HSE06 predicts that Zn2HgCdSe4 (Cm) has a calculated Eg of 1.3 eV.
HSE06 gives Ti4Ni4In2BiSb (I-4) (-1.5% biaxial strain in the (001) plane) a calculated Eg of 0.6 eV.
BLYP predicts that MoW5 (P4/mmm) (cell parameters taken from Nb5Mo) has a D(E) averaged from about 0.2 eV below to about 0.2 eV above EF of 0.587 states/eV per atom.
SG4 gives Al7CdCa2 (P4mm) a D(E) averaged from about 0.2 eV below to about 0.2 eV above EF of 0.218 states/eV per atom.